Calculated properties

Formula	Space group	Case	Theory	Result
iridium(III) bromide	C2/m, #12	-	r2SCAN+rVV10	mean vibrational wavenumber of the Ir sublattice 150 cm^-1; mean vibrational wavenumber of the Br sublattice 148 cm^-1
Mn<sub>2</sub>Ba<sub>4</sub>O<sub>7</sub>	Cmce, #64	at 600 K	r2SCAN+U	frequency at 50% cumulative lattice thermal conductivity for 100 nm grains 58 cm^-1; frequency at 90% cumulative lattice thermal conductivity for 100 nm grains 222 cm^-1